{"compound": "antipolar Pbca-ZrO2 with 6.25% of the host cations replaced by indium and 6.25% by tantalum", "system": "zero stress, one Zr28In2Ta2O64 special quasirandom structure (SQS)", "method": "LDA", "remark": "not checked against measurements", "energy relative to the polar orthorhombic Pca2_1 phase [meV per formula unit]": -12.1}
{"compound": "breaking of the Si-O bond in a cluster model of SiGe oxide, SiF3-OGe(OH)3, on reaction with HF in the aqueous phase", "system": "3 added explicit waters, c(etchant) = 1 mol/L, along the associative path", "method": "ωB97M-V/C-PCM//B3LYP-D4", "remark": "this method missed its lab check; in ωB97M-V/SMD it lies below a neighboring minimum, so is no barrier from that side", "ΔG_TS4 relative to the sum of the isolated reactants (H transfer, T = 25 °C) [kJ/mol]": 22.6}
{"compound": "CH3C(NH)NH2(ads) → CH3C(N)NH2(ads) + H(ads) on the Co(0001) surface", "method": "r2SCAN+rVV10//rev-vdW-DF2", "remark": "the same calculation in rev-vdW-DF2 missed its lab check", "activation energy from the adsorbed reactant [eV]": 0.91, "saddle-point energy with respect to the gaseous reactant [eV]": -0.73}
{"compound": "gaseous BMe(NEtMe)", "system": "name: (ethylmethylamido)(methyl)boron", "method": "binary-encounter-Bethe (BEB) theory on Hartree-Fock orbitals with an ωB97M-V threshold", "remark": "not checked against measurements", "total cross section for ionization by electron impact at 8 eV [Å²]": 0.237, "total cross section for ionization by electron impact at 10 eV [Å²]": 0.603, "total cross section for ionization by electron impact at 12 eV [Å²]": 1.09, "total cross section for ionization by electron impact at 15 eV [Å²]": 2.11, "total cross section for ionization by electron impact at 20 eV [Å²]": 5.32, "total cross section for ionization by electron impact at 30 eV [Å²]": 10.2}